Ca1 F6 In1 V1 in P312, under uniaxial strain of -2.25% in the [0001] direction, other dimensions fixed by HSE06 (remark: without LO-TO splitting) => highest zone-center phonon frequency 507 cm-1
Al1 Pt2 Sc3 in Immm, (001) in-plane biaxial strain of -1% by MACE-MPA-0 (machine-learned potential) (remark: without LO-TO splitting) => highest zone-center phonon frequency 355 cm-1
O9 Pb3 Sn1 Zr2 in P3m1 by PBEsol (remark: without LO-TO splitting) => highest zone-center phonon frequency 780 cm-1
Mg1 Se2 Zn1 in Pmn21 by PBEsol (remark: without LO-TO splitting) => highest zone-center phonon frequency 310 cm-1
HfTiCoNi in Amm2 by PBEsol (remark: without LO-TO splitting) => highest zone-center phonon frequency 250 cm-1
Al3 As2 B1 N2 in P3m1 by HISS (remark: without LO-TO splitting) => highest zone-center phonon frequency 860 cm-1
PbSiAs2 in I-42d by r2SCAN (remark: without LO-TO splitting) => highest zone-center phonon frequency 398 cm-1
Ge3HfO8 in C2/m by PBEsol (remark: without LO-TO splitting) => highest zone-center phonon frequency 806 cm-1
S2 Se3 Zn5 in Imm2 by PBEsol (remark: without LO-TO splitting) => highest zone-center phonon frequency 326 cm-1
Ba1 Co1 Rh1 Sb2 in I-4m2 by HSE06 (remark: without LO-TO splitting) => highest zone-center phonon frequency 196 cm-1
Cd2 O6 Sb1 Y1 in R3, shear strain of +2.25% between the [0001] and [11-20] directions by HSE06 (remark: without LO-TO splitting) => highest zone-center phonon frequency 724 cm-1
Co3 Mn4 Pd1 in Im-3m, with the lattice vectors of Co3NiMn4 by PET-OMat-S (machine-learned potential) (remark: without LO-TO splitting) => highest zone-center phonon frequency 352 cm-1